DFT results

According to PBEsol, Sb3Se8 (R-3) has a theoretical band-gap energy of 0.00 eV.
At the MS2 level, the (0001) surface of 4H-Cu (P63/mmc) (14.5 Å film) shows a theoretical band-gap energy of 0.00 eV. In experiments on bulk Cu (phase not stated), the band gap is 0 eV (a metal, no gap).